With r2SCAN, we obtain for an O vacancy (charge +1; the missing O was bonded to 2 Ga and 1 Zn; nearest metals Ga at 1.8 Å, Ga at 2.0 Å, Zn at 2.5 Å, Zn at 3.1 Å and In at 3.3 Å) in amorphous phase of InGaZnO₄ (270 K/ps quench) (remark: not checked against measurements; a learned potential made the glass; this form is never the stable one in HSE06) a standard deviation of the whole ESR pattern from In, Ga and H hyperfine splittings of 50.3 mT, a standard deviation of the whole ESR pattern from In, Ga and H hyperfine splittings (without the nucleus that adds most) of 34.7 mT and a participation ratio of the spin (as a share of a cell of about 170 atoms) of 0.057.